Calculated properties

Formula, Symmetry, Case, Theory, Density of states within about 0.4 eV of the Fermi energy [states/eV per atom]
Be2Os, P63/mmc, on the lattice of Be2Fe, PW91, 0.423
Ge2Se8SiZr, C2/m, -, r²SCAN, 0.246